First-principles data

PET-OMat-S (machine-learned potential) gives natisite-type lithium titanium silicate (+0.75% (001) biaxial strain) a volume of 10.5 Å³ per atom.
DFT (PBEsol) predicts that Ge3Si5 (P3m1) (shear strain of +3.38% between the [1-100] and [0001] directions) has a mean distance to the nearest neighbour of 2.379 Å, a shortest distance from Si to its first shell of neighbours of 2.365 Å and a longest distance from Si to its first shell of neighbours of 2.422 Å.
DFT (PBEsol) predicts that GaAlO3 (R32) has a lattice constant a of 4.888 Å, a lattice constant c of 26.53 Å, a density of 5.252 g/cm³ and a mean distance to the nearest neighbour of 1.887 Å.
DFT (PBEsol) gives MnFeIr3Ni3 (P-4m2) a volume of 12.1 Å³ per atom.